Computed values

r2SCAN+rVV10 run on Mo5NbPt2 in P-4m2 (remark: doubtful: it includes the strain energy of another functional's geometry) finished: formation energy = -0.17 eV/atom
PET-OMat-S (machine-learned potential) run on AlNi in P-3m1 finished: formation energy = -0.17 eV/atom; vs measured: AlNi (B2, Pm-3m): formation enthalpy -120 kJ/mol